Compound  Symmetry  Case  Theory  E_f [eV]
CuRh5Sc2B2  P4/mbm  neutral Sc antisite on the Rh site (ScRh) (4-fold site), 40-atom cell, from the pure elements  PET-MAD-S 1.6 (machine-learned potential)  1.8